Computed values

## Mg6S2SeTe3 (P3m1)
mTASK results
electron effective mass: 0.32 m_e

## Li2O (lithium oxide) (Pnma), uniaxial strain ∥ [001]: +0.75%
PBEsol results
remark: doubtful: the differences between the cells may be largely numerical noise or rounding
electron effective mass: 0.80 m_e

## C10H24P2O4 (C2/m), under an applied pressure of 2 GPa
mBEEF results
electron effective mass: 2.73 m_e

## Mg2Zn5S5Se2 (Cm)
PBEsol results
electron effective mass: 0.17 m_e

## C14H16N2S6 (P-1), under an applied pressure of 4 GPa
rVV10 results
remark: doubtful: the cell isn't fully relaxed
electron effective mass: 1.40 m_e

## MoCl6 (molybdenum chloride) (P-31m), under an applied pressure of 1 GPa
LDA results
electron effective mass: 0.85 m_e

## C16H4Cl4N4 (P-1), at 1 GPa
r²SCAN+D3(BJ) results
electron effective mass: 2.10 m_e

## C10H10F6ClN2P (C2/m), strained +1.5% in shear between [100] and [010]
r²SCAN+rVV10 results
remark: doubtful
electron effective mass: 3.23 m_e

## CuGaSiTe4 (I-4)
PBEsol results
electron effective mass: 0.39 m_e

## GaNBr (C2/m)
optB86b-vdW results
electron effective mass: 0.62 m_e

## SnO (tin oxide) (Pca2_1)
WC results
electron effective mass: 0.51 m_e

## C16H11ITe (P1)
r²SCAN+D3(BJ) results
electron effective mass: 1.61 m_e